## SnSi₅C₆ (space group No. 5), pressurized to 5 GPa
PET-OMat-S (machine-learned potential) results
mean atomic volume: 11.0 Å³/atom

## ordered YSc₁.₅In₀.₅N₃ (space group No. 156)
r2SCAN results
remark: doubtful: it includes the strain energy of another functional's geometry
E_form: -1.73 eV atom⁻¹